Sr2IrAuAl4 [Amm2] by DFT-r2SCAN => average QTAIM charge of Sr 1.35 e, average QTAIM charge of Ir -4.28 e, average QTAIM charge of Au -3.20 e, average QTAIM charge of Al 1.19 e
LuBiV2O8 [I-4m2] by DFT-r2SCAN => average QTAIM charge of Lu 2.30 e, average QTAIM charge of Bi 2.16 e, average QTAIM charge of V 2.26 e, average QTAIM charge of O -1.12 e
BaZn2In2 [I4/mmm] by DFT-r2SCAN => average QTAIM charge of Ba 1.24 e, average QTAIM charge of Zn -0.22 e, average QTAIM charge of In -0.40 e
CaAuIn4 [Pmma] by DFT-r2SCAN => average QTAIM charge of Ca 1.39 e, average QTAIM charge of Au -1.12 e, average QTAIM charge of In -0.07 e
La2Ni3AgAs4 [P-4m2] by DFT-r2SCAN => average QTAIM charge of La 1.59 e, average QTAIM charge of Ni -0.11 e, average QTAIM charge of Ag -0.11 e, average QTAIM charge of As -0.69 e
Pd6InGe [P4/mmm] by DFT-r2SCAN => average QTAIM charge of Pd -0.23 e, average QTAIM charge of In 0.85 e, average QTAIM charge of Ge 0.50 e
K3Na4Hg4 [Immm] by DFT-r2SCAN => average QTAIM charge of K 0.70 e, average QTAIM charge of Na 0.69 e, average QTAIM charge of Hg -1.21 e
Ti5TaC6 [C2/m] by DFT-r2SCAN => average QTAIM charge of Ti 1.79 e, average QTAIM charge of Ta 2.08 e, average QTAIM charge of C -1.84 e
Zr5Al3S [P6_3/mcm] by DFT-r2SCAN => average QTAIM charge of Zr 1.12 e, average QTAIM charge of Al -1.35 e, average QTAIM charge of S -1.52 e
Mg2HgF6 [P-31m] by DFT-r2SCAN => average QTAIM charge of Mg 1.79 e, average QTAIM charge of Hg 1.40 e, average QTAIM charge of F -0.83 e
Y2BiSe [R-3m] by r2SCAN+rVV10 => average QTAIM charge of Y 1.69 e, average QTAIM charge of Bi -1.74 e, average QTAIM charge of Se -1.65 e
MnSnSb [Fmmm] by DFT-r2SCAN => average QTAIM charge of Mn 0.45 e, average QTAIM charge of Sn -0.10 e, average QTAIM charge of Sb -0.35 e
Ir2HfAl [I4/mmm] by DFT-r2SCAN => average QTAIM charge of Ir -1.89 e, average QTAIM charge of Hf 1.83 e, average QTAIM charge of Al 1.96 e
ordered Mg2PtIn0.5Ga0.5 [P-6m2] by DFT-r2SCAN => average QTAIM charge of Mg 1.54 e, average QTAIM charge of Pt -3.05 e, average QTAIM charge of In 0.00 e, average QTAIM charge of Ga -0.05 e
Zr2Fe5B4 [Fmmm] by DFT-r2SCAN => average QTAIM charge of Zr 1.67 e, average QTAIM charge of Fe -0.01 e, average QTAIM charge of B -0.82 e
La8Zr [I4/mmm] by DFT-r2SCAN => average QTAIM charge of La 0.12 e, average QTAIM charge of Zr -0.94 e
Zr5Fe4Ir [P4/mmm] by DFT-r2SCAN => average QTAIM charge of Zr 1.32 e, average QTAIM charge of Fe -1.20 e, average QTAIM charge of Ir -1.76 e
Sr2Pt3AlSi4 [P-4m2] by DFT-r2SCAN => average QTAIM charge of Sr 1.38 e, average QTAIM charge of Pt -1.73 e, average QTAIM charge of Al 1.72 e, average QTAIM charge of Si 0.18 e
LaCu8Zn4 [I4/mmm] by DFT-r2SCAN => average QTAIM charge of La 1.51 e, average QTAIM charge of Cu -0.18 e, average QTAIM charge of Zn -0.02 e
Ca3Y2Sb3O14 [C2/m] by DFT-r2SCAN => average QTAIM charge of Ca 1.62 e, average QTAIM charge of Y 2.29 e, average QTAIM charge of Sb 3.11 e, average QTAIM charge of O -1.34 e
BaIrB [Cmce] by DFT-r2SCAN => average QTAIM charge of Ba 1.26 e, average QTAIM charge of Ir -1.16 e, average QTAIM charge of B -0.10 e
Sc5CCl8 [C2/m] by DFT-r2SCAN => average QTAIM charge of Sc 1.72 e, average QTAIM charge of C -2.41 e, average QTAIM charge of Cl -0.77 e
AgAu3Zn2 [Cmmm] by DFT-r2SCAN => average QTAIM charge of Ag 0.20 e, average QTAIM charge of Au -0.49 e, average QTAIM charge of Zn 0.63 e
Na2CuF4 [P2_1/c] by r2SCAN+U => average QTAIM charge of Na 0.90 e, average QTAIM charge of Cu 1.40 e, average QTAIM charge of F -0.80 e
BaGe7N10 [Pc] by DFT-r2SCAN => average QTAIM charge of Ba 1.62 e, average QTAIM charge of Ge 2.15 e, average QTAIM charge of N -1.66 e
PbCdS2 [R-3m] by DFT-r2SCAN => average QTAIM charge of Pb 1.07 e, average QTAIM charge of Cd 1.00 e, average QTAIM charge of S -1.03 e
CsCu3O2 [P-3m1] by DFT-r2SCAN => average QTAIM charge of Cs 0.84 e, average QTAIM charge of Cu 0.47 e, average QTAIM charge of O -1.12 e
Pt4AuIn [P2_1/m] by DFT-r2SCAN => average QTAIM charge of Pt -0.24 e, average QTAIM charge of Au -0.15 e, average QTAIM charge of In 1.12 e
TiPdPtGa [I-4m2] by DFT-r2SCAN => average QTAIM charge of Ti 1.51 e, average QTAIM charge of Pd -0.60 e, average QTAIM charge of Pt -1.24 e, average QTAIM charge of Ga 0.33 e
HfPTe [Immm] by DFT-r2SCAN => average QTAIM charge of Hf 1.77 e, average QTAIM charge of P -0.97 e, average QTAIM charge of Te -0.80 e
WNi9Si2 [P4/mmm] by DFT-r2SCAN => average QTAIM charge of W 0.84 e, average QTAIM charge of Ni -0.17 e, average QTAIM charge of Si 0.36 e
Cd4TeSe3 [P-43m] by r2SCAN+rVV10 => average QTAIM charge of Cd 0.76 e, average QTAIM charge of Te -0.60 e, average QTAIM charge of Se -0.81 e